r2SCAN gives Al₃CoMg in Pnma a number of 3d electrons per cobalt atom in filled states of 8.2, a DOS-weighted average of E − EF over occupied Co 3d states of -1.67 eV, a number of 3p electrons per aluminum atom in filled states of 2.4 and a DOS-weighted average of E − EF over occupied Al 3p states of -3.59 eV.
r2SCAN predicts that CoMoTiV in P4mm has an intensity reflection coefficient at 450 nm of 57 %, an intensity reflection coefficient at 550 nm of 60 %, an intensity reflection coefficient at 633 nm of 64 % and an intensity reflection coefficient at 650 nm of 65 %.